Relaxed structures from a DFT study of interstitial F at the As core of the 30° Shockley partial in GaAs (F-43m)

They can include metastable forms and reference structures, such as a clean host or a free molecule. Learned potentials proposed many of the starting structures, and made any amorphous part.

The defect in the dipole's cell (As288FGa288, charge -1), relaxed in r2SCAN:
577
Lattice="21.4436 -19.6645 0.9696 20.3312 19.6645 -0.8532 0 0 16.0337" pbc="T T T"
As 12.494 9.408 -0.359
Ga 28.729 10.241 -0.294
As 17.195 6.132 -0.182
As 24.152 6.126 -0.153
Ga 19.515 6.943 -0.151
Ga 26.458 6.945 -0.208
As 19.492 9.397 -0.164
As 26.432 9.396 -0.214
Ga 14.83 10.215 -0.232
Ga 21.81 10.213 -0.16
As 14.857 12.676 -0.205
Ga 24.128 13.488 -0.159
As 21.911 2.853 -0.071
Ga 17.254 3.68 -0.116
Ga 24.216 3.674 -0.098
As 21.815 12.667 -0.126
Ga 17.19 13.487 -0.132
As 24.153 15.941 -0.082
Ga 22.022 0.4 0.047
As 17.252 15.942 -0.045
Ga 19.584 16.777 -0.018
Ga 15.199 0.405 0.06
Ga 26.859 -2.856 0.237
As 12.96 -0.464 0.156
As 10.666 -3.827 0.302
Ga 12.925 -2.935 0.276
As 29.294 -6.934 0.403
Ga 10.731 -6.225 0.446
As 31.643 -3.585 0.395
Ga 31.623 -6.066 0.496
As 8.406 -6.992 0.585
Ga 6.123 -2.887 0.701
Ga 34 -2.808 0.861
As 6.141 -0.413 0.888
Ga 3.903 0.443 0.979
As 41.217 -0.424 1.107
Ga 38.931 0.41 1.164
As 4.215 2.89 1.211
As 34.161 -0.367 1.279
Ga 6.575 3.698 1.279
As 6.633 6.155 1.378
Ga 34.49 3.742 1.505
As 34.53 6.182 1.534
Ga 8.981 6.932 1.561
Ga 11.329 10.255 1.619
As 11.423 2.808 1.687
As 32.189 2.993 1.673
As 13.688 6.131 1.724
Ga 29.909 7.003 1.667
As 29.893 9.442 1.686
As 9.579 -0.604 1.84
Ga 13.736 3.672 1.799
Ga 27.678 3.683 1.848
As 27.623 6.139 1.787
Ga 16.016 6.945 1.807
As 16.003 9.402 1.785
As 22.965 9.393 1.841
Ga 18.329 10.214 1.838
Ga 25.276 10.209 1.8
As 25.27 12.659 1.83
As 18.43 2.856 1.912
As 25.381 2.858 1.91
Ga 20.742 3.672 1.921
As 20.68 6.125 1.862
Ga 22.993 6.94 1.852
As 18.345 12.67 1.874
Ga 20.667 13.489 1.89
As 23.217 -0.418 2.049
As 30.04 -0.408 1.954
Ga 25.517 0.405 2.009
As 20.716 15.944 1.976
Ga 23.036 16.776 1.953
As 16.276 -0.416 2.118
Ga 11.769 0.393 2.103
Ga 18.571 0.406 2.072
As 18.729 -16.79 2.209
Ga 21.041 -15.958 2.179
As 21.044 -3.685 2.191
Ga 16.392 -2.871 2.209
Ga 23.354 -2.869 2.193
As 21.107 -13.502 2.253
Ga 16.5 -12.671 2.31
Ga 23.426 -12.681 2.266
As 16.505 -10.222 2.331
As 23.45 -10.225 2.291
Ga 18.813 -9.406 2.29
Ga 25.775 -9.412 2.336
As 18.792 -6.954 2.272
As 25.768 -6.955 2.308
Ga 14.151 -6.152 2.345
Ga 21.101 -6.137 2.258
As 14.098 -3.702 2.287
As 28.051 -3.677 2.285
Ga 9.585 -3.027 2.335
Ga 30.372 -2.82 2.321
Ga 28.093 -6.133 2.379
Ga 32.168 0.654 2.375
As 30.449 -10.255 2.487
Ga 11.875 -9.423 2.451
As 11.855 -6.98 2.466
As 32.794 -6.933 2.536
Ga 7.242 -6.187 2.602
As 7.266 -3.745 2.656
Ga 35.137 -6.15 2.758
As 35.191 -3.693 2.844
Ga 7.492 0.418 2.785
Ga 37.548 -2.892 2.938
As 2.83 -0.423 2.986
Ga 0.548 0.419 3.042
As 37.787 -0.439 3.15
Ga 35.506 0.362 3.245
As 7.789 2.838 3.272
As 35.617 2.85 3.458
Ga 10.166 3.585 3.614
As 10.162 6.073 3.599
Ga 33.379 6.992 3.552
Ga 31.083 3.849 3.687
As 31.05 6.264 3.675
Ga 12.491 6.93 3.702
As 12.495 9.406 3.651
Ga 28.74 10.232 3.713
As 14.924 2.851 3.848
As 28.84 2.863 3.84
As 17.189 6.125 3.827
Ga 26.466 6.953 3.798
As 19.492 9.395 3.844
As 26.435 9.403 3.794
Ga 14.827 10.22 3.777
Ga 21.811 10.213 3.85
As 14.849 12.683 3.806
As 21.915 2.855 3.934
Ga 17.248 3.67 3.896
Ga 24.217 3.673 3.908
As 24.16 6.127 3.853
Ga 19.511 6.939 3.859
As 21.822 12.669 3.883
Ga 17.183 13.488 3.882
Ga 24.138 13.49 3.854
As 24.189 15.949 3.926
Ga 22.058 0.404 4.044
Ga 28.911 0.383 3.979
As 17.238 15.943 3.975
Ga 19.568 16.774 3.995
As 19.765 -0.417 4.066
As 26.625 -0.42 4.058
Ga 15.059 0.405 4.098
As 22.182 -16.783 4.177
Ga 17.578 -15.966 4.231
Ga 24.512 -15.952 4.191
As 17.572 -3.69 4.209
As 24.532 -3.69 4.22
Ga 19.873 -2.869 4.183
As 12.744 -0.439 4.218
As 17.642 -13.508 4.296
As 24.583 -13.495 4.274
Ga 19.951 -12.685 4.265
Ga 26.915 -12.68 4.341
As 19.968 -10.228 4.291
Ga 15.349 -9.411 4.344
Ga 22.283 -9.409 4.292
As 15.328 -6.964 4.331
As 22.267 -6.955 4.271
Ga 17.629 -6.142 4.275
Ga 24.587 -6.144 4.297
Ga 12.937 -2.892 4.291
Ga 26.848 -2.864 4.254
As 13.049 -10.237 4.422
As 26.95 -10.219 4.356
As 29.298 -6.931 4.411
As 31.658 -3.583 4.4
Ga 29.285 -9.405 4.464
Ga 10.68 -6.137 4.471
Ga 31.629 -6.066 4.502
As 10.633 -3.664 4.461
As 8.389 -6.987 4.594
Ga 6.182 -2.902 4.712
As 6.409 -0.436 4.844
Ga 34.039 -2.846 4.854
Ga 32.253 0.649 4.859
Ga 4.088 0.415 4.951
As 41.151 -0.426 5.134
Ga 38.865 0.413 5.205
As 4.247 2.875 5.21
As 34.375 -0.433 5.275
Ga 6.597 3.678 5.274
As 6.645 6.141 5.375
Ga 34.511 3.748 5.479
As 34.537 6.187 5.533
As 32.226 2.974 5.635
Ga 8.987 6.929 5.564
Ga 11.328 10.256 5.627
As 11.382 2.779 5.72
As 13.675 6.11 5.737
Ga 29.904 7.008 5.706
As 29.891 9.444 5.709
Ga 13.718 3.644 5.819
Ga 27.669 3.686 5.827
As 27.617 6.141 5.797
Ga 16.007 6.934 5.815
As 15.998 9.394 5.791
As 22.963 9.389 5.85
Ga 18.326 10.207 5.845
Ga 25.273 10.202 5.812
As 25.263 12.651 5.848
As 30.241 -0.35 5.948
As 18.436 2.856 5.918
As 25.373 2.857 5.919
Ga 20.746 3.671 5.928
As 20.681 6.124 5.869
Ga 22.994 6.937 5.857
As 18.346 12.664 5.879
Ga 20.668 13.487 5.897
Ga 18.593 0.406 6.046
Ga 25.48 0.404 6.048
As 20.723 15.943 5.975
Ga 23.044 16.78 5.952
As 16.306 -0.424 6.069
As 23.191 -0.421 6.077
As 18.715 -16.788 6.222
Ga 21.032 -15.957 6.192
As 21.04 -3.686 6.201
Ga 16.41 -2.877 6.205
Ga 23.35 -2.871 6.203
As 21.102 -13.501 6.263
Ga 16.505 -12.669 6.314
Ga 23.422 -12.677 6.276
As 16.507 -10.22 6.339
As 23.451 -10.22 6.3
Ga 18.813 -9.405 6.299
Ga 25.777 -9.405 6.348
As 18.79 -6.953 6.282
As 25.776 -6.946 6.317
Ga 14.163 -6.164 6.338
Ga 21.099 -6.138 6.268
As 14.121 -3.713 6.276
As 28.074 -3.658 6.29
Ga 30.4 -2.783 6.319
Ga 11.623 0.375 6.289
Ga 11.881 -9.447 6.429
As 11.87 -7.01 6.42
Ga 28.104 -6.119 6.386
As 30.451 -10.258 6.494
As 32.79 -6.932 6.547
Ga 7.237 -6.209 6.628
Ga 9.535 -3.013 6.6
As 7.232 -3.77 6.71
Ga 35.131 -6.148 6.777
As 35.174 -3.69 6.878
As 2.87 -0.417 6.926
Ga 37.526 -2.88 6.957
Ga 0.582 0.419 6.998
Ga 7.355 0.423 6.974
As 37.702 -0.42 7.203
As 9.521 -0.626 7.276
Ga 35.408 0.442 7.333
As 7.757 2.849 7.3
As 35.598 2.9 7.478
Ga 10.147 3.596 7.641
As 10.153 6.079 7.611
Ga 33.377 6.98 7.556
Ga 31.084 3.727 7.673
As 31.07 6.178 7.673
Ga 12.486 6.93 7.712
As 12.494 9.405 7.658
Ga 28.728 10.229 7.727
As 28.811 2.885 7.838
As 17.194 6.131 7.835
Ga 26.458 6.94 7.81
As 26.429 9.39 7.806
Ga 14.829 10.213 7.785
As 14.856 12.674 7.812
Ga 28.997 0.441 7.912
As 14.944 2.847 7.857
As 21.911 2.852 7.946
Ga 17.255 3.678 7.901
Ga 24.216 3.672 7.919
As 24.151 6.124 7.864
Ga 19.514 6.941 7.866
As 19.49 9.395 7.854
Ga 21.808 10.209 7.859
As 21.811 12.663 7.895
Ga 17.189 13.486 7.885
Ga 24.124 13.482 7.868
As 24.148 15.935 7.944
As 26.697 -0.408 8.034
As 17.25 15.942 7.969
Ga 19.581 16.777 7.995
As 19.723 -0.416 8.087
Ga 15.209 0.405 8.079
Ga 22.023 0.4 8.065
As 22.193 -16.784 8.177
Ga 17.577 -15.96 8.246
Ga 24.524 -15.957 8.191
As 17.57 -3.689 8.22
As 24.539 -3.682 8.226
Ga 19.869 -2.868 8.192
As 12.967 -0.464 8.177
As 17.638 -13.503 8.308
As 24.588 -13.5 8.274
Ga 19.949 -12.682 8.275
Ga 26.923 -12.697 8.344
As 19.969 -10.226 8.299
Ga 22.284 -9.407 8.3
As 15.32 -6.966 8.341
As 22.272 -6.952 8.279
Ga 17.623 -6.142 8.284
Ga 24.591 -6.137 8.303
Ga 12.982 -2.93 8.295
Ga 26.859 -2.856 8.254
As 13.038 -10.242 8.426
As 26.951 -10.231 8.362
Ga 15.342 -9.417 8.352
As 29.294 -6.935 8.42
As 31.642 -3.585 8.412
Ga 29.284 -9.41 8.47
Ga 10.739 -6.306 8.469
Ga 31.623 -6.067 8.513
As 10.754 -3.902 8.472
As 8.398 -7.004 8.61
Ga 6.119 -2.902 8.745
Ga 34 -2.808 8.878
As 6.147 -0.429 8.908
Ga 3.908 0.437 8.997
As 41.217 -0.424 9.117
Ga 38.93 0.411 9.177
As 4.221 2.883 9.23
As 34.161 -0.366 9.296
Ga 6.588 3.674 9.303
As 6.637 6.138 9.395
Ga 34.489 3.744 9.521
As 34.528 6.184 9.548
Ga 8.981 6.928 9.578
Ga 11.328 10.254 9.636
As 11.421 2.795 9.709
As 32.188 2.993 9.69
As 13.686 6.125 9.741
Ga 29.909 6.995 9.685
As 29.895 9.431 9.706
As 9.585 -0.657 9.803
Ga 13.734 3.665 9.82
As 27.621 6.134 9.805
Ga 16.014 6.942 9.824
As 16.001 9.399 9.803
Ga 25.275 10.208 9.82
As 18.429 2.855 9.93
As 25.38 2.856 9.927
Ga 20.741 3.671 9.938
Ga 27.677 3.679 9.866
As 20.679 6.123 9.879
Ga 22.992 6.939 9.869
As 22.964 9.391 9.859
Ga 18.326 10.212 9.856
As 18.341 12.668 9.891
As 25.273 12.657 9.853
Ga 20.663 13.488 9.91
As 30.04 -0.408 9.971
Ga 25.517 0.404 10.027
As 20.705 15.943 9.991
Ga 23.02 16.778 9.972
As 16.272 -0.419 10.141
As 23.217 -0.419 10.067
Ga 11.754 0.374 10.117
Ga 18.568 0.406 10.092
As 18.727 -16.79 10.225
Ga 21.04 -15.958 10.195
As 21.043 -3.685 10.208
Ga 16.419 -2.873 10.223
Ga 23.354 -2.87 10.21
As 21.105 -13.502 10.268
Ga 16.498 -12.671 10.326
Ga 23.425 -12.682 10.28
As 16.504 -10.222 10.348
As 23.449 -10.225 10.307
Ga 18.811 -9.406 10.306
As 18.791 -6.954 10.288
As 25.767 -6.954 10.324
Ga 21.1 -6.137 10.274
As 14.137 -3.713 10.303
As 28.051 -3.677 10.302
Ga 30.372 -2.82 10.338
Ga 25.773 -9.411 10.352
Ga 14.166 -6.167 10.358
Ga 28.092 -6.133 10.396
Ga 32.168 0.654 10.393
As 30.449 -10.258 10.503
Ga 11.89 -9.471 10.46
As 11.885 -7.043 10.473
Ga 9.594 -3.037 10.461
As 32.793 -6.934 10.553
Ga 7.246 -6.187 10.634
As 7.267 -3.748 10.698
Ga 35.136 -6.151 10.774
Ga 7.508 0.37 10.824
As 35.19 -3.693 10.86
Ga 37.547 -2.891 10.954
As 2.821 -0.421 11
Ga 0.543 0.42 11.053
As 37.788 -0.438 11.164
Ga 35.506 0.364 11.261
As 7.798 2.809 11.295
As 35.615 2.853 11.476
Ga 10.165 3.583 11.633
As 10.162 6.072 11.614
Ga 33.382 6.985 11.574
Ga 31.083 3.847 11.705
As 31.051 6.26 11.694
Ga 12.49 6.929 11.719
As 12.494 9.405 11.668
Ga 28.738 10.225 11.732
As 17.187 6.121 11.845
Ga 26.464 6.949 11.816
As 26.434 9.398 11.812
Ga 14.827 10.22 11.794
As 14.848 12.682 11.823
As 14.919 2.842 11.867
As 28.84 2.862 11.858
Ga 17.243 3.664 11.914
Ga 24.216 3.672 11.926
As 24.158 6.125 11.871
Ga 19.509 6.937 11.876
As 19.491 9.393 11.861
Ga 21.809 10.212 11.867
As 21.821 12.668 11.901
Ga 17.181 13.488 11.899
Ga 24.135 13.496 11.873
As 24.172 15.952 11.939
Ga 28.911 0.381 11.996
As 21.914 2.854 11.952
As 17.234 15.944 11.991
Ga 19.563 16.776 12.012
As 19.763 -0.418 12.085
As 26.626 -0.421 12.075
Ga 15.028 0.39 12.116
Ga 22.056 0.403 12.062
As 22.18 -16.782 12.192
Ga 17.577 -15.965 12.248
Ga 24.51 -15.949 12.206
As 17.577 -3.69 12.234
As 24.53 -3.69 12.238
Ga 19.876 -2.87 12.203
As 12.709 -0.456 12.245
As 17.639 -13.506 12.314
As 24.582 -13.493 12.287
Ga 19.949 -12.684 12.281
As 19.965 -10.227 12.308
Ga 22.281 -9.409 12.307
As 22.265 -6.955 12.288
Ga 17.631 -6.142 12.294
Ga 24.585 -6.143 12.313
Ga 12.964 -2.912 12.297
Ga 26.847 -2.865 12.271
Ga 26.916 -12.682 12.352
As 13.053 -10.249 12.449
As 26.95 -10.22 12.369
Ga 15.35 -9.414 12.364
As 15.331 -6.967 12.353
As 29.298 -6.931 12.427
As 31.659 -3.583 12.417
Ga 29.285 -9.405 12.479
Ga 10.723 -6.231 12.48
Ga 31.629 -6.065 12.518
As 10.729 -3.808 12.455
As 8.403 -6.999 12.613
Ga 6.158 -2.881 12.738
F 9.104 -1.454 12.836
Ga 34.04 -2.846 12.871
As 6.366 -0.419 12.872
Ga 32.254 0.649 12.876
Ga 4.073 0.424 12.971
As 41.151 -0.423 13.15
Ga 38.865 0.413 13.221
As 4.236 2.884 13.227
As 34.377 -0.432 13.292
Ga 6.59 3.68 13.282
As 6.644 6.144 13.385
Ga 34.511 3.749 13.5
As 34.536 6.188 13.559
Ga 8.986 6.93 13.578
Ga 11.328 10.257 13.643
As 11.381 2.79 13.733
As 32.227 2.974 13.654
Ga 29.903 7.007 13.725
As 29.894 9.441 13.728
Ga 13.715 3.648 13.834
Ga 27.669 3.685 13.844
As 13.677 6.114 13.754
As 27.617 6.14 13.814
Ga 16.007 6.935 13.832
As 15.999 9.395 13.808
Ga 25.278 10.214 13.827
As 18.435 2.856 13.935
As 25.373 2.857 13.936
Ga 20.745 3.672 13.945
As 20.683 6.125 13.886
Ga 22.995 6.941 13.874
As 22.968 9.394 13.866
Ga 18.326 10.208 13.862
As 18.345 12.665 13.895
As 25.281 12.665 13.859
Ga 20.667 13.488 13.912
As 30.241 -0.35 13.965
As 20.718 15.944 13.992
Ga 23.036 16.785 13.966
As 16.296 -0.425 14.084
As 23.19 -0.422 14.094
Ga 18.585 0.406 14.062
Ga 25.479 0.403 14.065
As 18.714 -16.788 14.238
Ga 21.03 -15.956 14.207
As 21.039 -3.686 14.223
Ga 16.407 -2.878 14.23
Ga 23.349 -2.872 14.222
As 21.101 -13.5 14.279
Ga 16.505 -12.667 14.334
Ga 23.421 -12.675 14.291
As 23.45 -10.219 14.316
Ga 18.812 -9.404 14.318
As 18.788 -6.953 14.303
As 25.775 -6.946 14.333
Ga 21.098 -6.139 14.287
As 14.121 -3.709 14.306
As 28.074 -3.658 14.307
Ga 9.457 -2.762 14.305
Ga 30.401 -2.783 14.336
Ga 11.588 0.388 14.323
As 16.505 -10.219 14.362
Ga 25.777 -9.404 14.362
Ga 14.162 -6.16 14.357
Ga 28.104 -6.119 14.403
As 30.45 -10.257 14.509
Ga 11.887 -9.457 14.463
As 11.88 -7.029 14.465
As 32.79 -6.932 14.564
Ga 7.258 -6.175 14.638
As 7.25 -3.735 14.705
Ga 35.131 -6.148 14.794
As 35.175 -3.689 14.896
As 2.858 -0.411 14.946
Ga 37.527 -2.879 14.976
Ga 0.575 0.421 15.019
Ga 7.344 0.449 14.986
As 37.705 -0.42 15.221
As 7.74 2.874 15.316
As 9.505 -0.539 15.387
Ga 35.411 0.441 15.351
As 35.599 2.898 15.497
Ga 10.137 3.602 15.649
As 10.153 6.084 15.626
Ga 33.375 6.987 15.584
Ga 31.084 3.729 15.691
As 31.07 6.18 15.692
Ga 12.486 6.934 15.727
Ga 28.998 0.442 15.929
As 14.943 2.849 15.871
As 28.812 2.886 15.856
As 19.722 -0.416 16.101
As 26.698 -0.408 16.051
As 22.189 -16.782 16.193
Ga 24.518 -15.948 16.206
As 17.563 -3.687 16.246
As 24.54 -3.683 16.244
Ga 19.864 -2.867 16.213
Ga 17.578 -15.96 16.264
As 17.64 -13.503 16.325
As 24.586 -13.493 16.29
Ga 19.95 -12.682 16.293
As 19.97 -10.226 16.317
Ga 22.285 -9.407 16.318
As 22.272 -6.952 16.296
Ga 17.618 -6.14 16.306
Ga 24.592 -6.137 16.32
Ga 26.922 -12.692 16.355
As 26.951 -10.227 16.377
Ga 15.34 -9.41 16.374
As 15.314 -6.96 16.365
As 13.036 -10.233 16.464
Ga 29.284 -9.409 16.486
